According to r²SCAN, Hg₂MgTe₃ (space group Cc, No. 9) has a K_0 of 39 GPa.
According to MACE-MPA-0+D3(BJ) (machine-learned potential), BiO₆Sr₂Ta (space group Amm2, No. 38) (remark: doubtful: it relaxed to a cell whose proportions differ from the given one's by over 8%) has a frequency of the lowest Γ-point optical mode (negative values denote imaginary frequencies) of -53.75 cm^-1.
At the PBEsol+DMFT level, CrS₄Zr₄ (space group I4/m, No. 87) shows a max. long-lived d moment (PM state) of 0.496 μ_B, a maximum short-time (τ = 0) d-shell moment of 1.735 μ_B and a quasiparticle mass renormalisation of 1.142.
According to r²SCAN, GaHgIr₂ (space group P4₂/mmc, No. 131) has a cell volume per atom of 16 Å³ per atom.